Calculated properties

We ran r2SCAN meta-GGA on GaNb6Ti2B7 (Cm) (closely spaced dopants) and found that its density of states within about 0.4 eV of the Fermi level is 0.293 states/eV per atom and its interaction energy of the pair (negative for attraction) is 0.215 eV.
We ran rVV10 on W3TaSSe7 (P3m1) and found that its density of states within about 0.4 eV of the Fermi level is 0.227 states/eV per atom.
We ran HSE06 hybrid DFT on Zr(Nb) (site 1 of 2) in IrNb (Pmma) (1 out of 12) and found that its density of states within about 0.4 eV of the Fermi level is 0.685 states/eV per atom.
When S substituting for Se (next to 5 Ag and 1 Te) in Ag4TeSe5 (I4/m) (1 in 15) is calculated with HSE06 hybrid DFT, the density of states within about 0.4 eV of the Fermi level is 0.413 states/eV per atom.